Simulation summary

MoW2Se4Te2 (P3m1); r²SCAN+rVV10; density ρ 8.325 g/cc; mean distance to the closest neighbouring atom 2.595 Å; unit-cell parameter a 3.371 Å; c lattice constant 20.97 Å; average of the 6 shortest interatomic distances from the Mo site 2.693 Å